First-principles data

PBEsol ΔSCF on r2SCAN+rVV10 geometries gives a surface Hf atom (bonded to 6 O, and to Cl of the adsorbate; 1.1 Å below the adsorbate-free surface's top heavy atom; Hf-O 2.04 to 2.22 Å, Hf-adsorbate Cl 2.73 Å) beside intact adsorbed SiCl4 on hydroxylated m-HfO2(001) at a bridging OH coverage of 7.6 nm⁻² (adsorbed at an areal density of 0.95/nm²) (remark: its lab check passed, but had no case like this; its calibration, in a metal, may not carry over; less sure for a transition metal in a compound) an EB(Hf 4f7/2) (adsorbate-free surface E_vac = 0, calibrated to one experimental line) of 21.45 eV.
PBEsol ΔSCF on r2SCAN+rVV10 geometries gives a Hf atom (bonded to 4 I, and to 2 O of the surface) of intact adsorbed HfI4 on clean monoclinic ZrO2(-111) slab (adsorbed at an areal density of 0.75/nm²) (remark: its lab check passed, but had no case like this; its calibration, in a metal, may not carry over; less sure for a transition metal in a compound) an EB(Hf 4f7/2) (adsorbate-free surface E_vac = 0, calibrated to one experimental line) of 21.32 eV.
PBEsol ΔSCF on r2SCAN+rVV10 geometries predicts that a Hf atom (in C16H41HfN4; bonded to 4 N, and to O of the surface) of reacted Hf(NEt2)4 (turned into C16H41HfN4 (with H from the slab, on O)) on non-crystalline Al2O3 carrying 7.2 OH per nm² of surface (adsorbed at an areal density of 0.45/nm²) (remark: its lab check passed, but had no case like this; one small patch, and a learned potential made the glass; the surface is metastable, as it has a lower form; its calibration, in a metal, may not carry over; other products may be lower; less sure for a transition metal in a compound) has an EB(Hf 4f7/2) (adsorbate-free surface E_vac = 0, calibrated to one experimental line) of 19.73 eV.
RPBE ΔSCF on r2SCAN+rVV10 geometries gives a Hf atom (bonded to 3 N and C, and to 3 W of the surface) of intact adsorbed HfCp(NMe2)3 on clean (110) surface of tungsten (adsorbed at an areal density of 0.88/nm²) (remark: its lab check passed, but had no case like this; partly dissociated, with a bond stretched by over 18%; its calibration, in a metal, may not carry over; less sure for a transition metal in a compound) a Hf 4f7/2 binding energy (referenced to the Fermi level, calibrated to one measured line) of 14.91 eV.
RPBE ΔSCF on r2SCAN+rVV10 geometries gives a Hf atom (in C12H30HfN3; bonded to 3 N, and to 2 O of the surface) of reacted Hf(NEt2)4 (split into C12H30HfN3 (on O) and C4H10N (on Mo)) on Mo(110)-(2×1) with 0.5 ML of O in threefold hollow sites (adsorbed at an areal density of 0.55/nm²) (remark: its lab check passed, but had no case like this; its calibration, in a metal, may not carry over; other products may be lower; less sure for a transition metal in a compound) a Hf 4f7/2 binding energy (referenced to the Fermi level, calibrated to one measured line) of 15.57 eV.
RPBE ΔSCF on r2SCAN+rVV10 geometries gives a Hf atom (in C8H27HfN4; bonded to 4 N, and to O of the surface) of reacted Hf(NMe2)4 (turned into C8H27HfN4 (with H3 from the slab, on O)) on (111) surface of TiN with a full oxygen overlayer where the next nitrogen layer would lie and hydrogen on every third oxygen atom (adsorbed at an areal density of 0.62/nm²) (remark: its lab check passed, but had no case like this; an idealized termination; its calibration, in a metal, may not carry over; other products may be lower; less sure for a transition metal in a compound) a Hf 4f7/2 binding energy (referenced to the Fermi level, calibrated to one measured line) of 16.86 eV.
PBEsol ΔSCF on r2SCAN+rVV10 geometries gives a Hf atom (bonded to 4 Cl, and to F of the surface) of intact adsorbed HfCl4 on β-Si3N4 (0001) covered by 6.0 F and 6.0 NH per square nanometre (adsorbed at an areal density of 0.67/nm²) (remark: its lab check passed, but had no case like this; its calibration, in a metal, may not carry over; less sure for a transition metal in a compound) an EB(Hf 4f7/2) (adsorbate-free surface E_vac = 0, calibrated to one experimental line) of 22.73 eV.
r2SCAN ΔSCF on r2SCAN+rVV10 geometries predicts that a Hf atom (bonded to 4 Cl, and to 2 S and Zn of the surface) of intact adsorbed HfCl4 on bare zinc-blende ZnS(110) (coverage 0.82 per nm²) (remark: its lab check passed, but had no case like this; its calibration, in a metal, may not carry over; less sure, as electrons probably drifted into a level that the hole pulls down; less sure for a transition metal in a compound) has an EB(Hf 4f7/2) (adsorbate-free surface E_vac = 0, calibrated to one experimental line) of 22.80 eV.
PBEsol ΔSCF on r2SCAN+rVV10 geometries predicts that a Hf atom (in C13H17HfO; bonded to O and 10 C, and to O of the surface) of reacted Hf(MeCp)2Me(OMe) (split into C13H17HfO (on O) and CH3 (on Ru)) on Ru(0001) with a quarter monolayer of atomic oxygen adsorbed at hcp hollows in a (2×2) arrangement (adsorbed at an areal density of 0.57/nm²) (remark: its lab check passed, but had no case like this; its calibration, in a metal, may not carry over; other products may be lower; less sure for a transition metal in a compound) has a Hf 4f7/2 binding energy (referenced to the Fermi level, calibrated to one measured line) of 15.79 eV.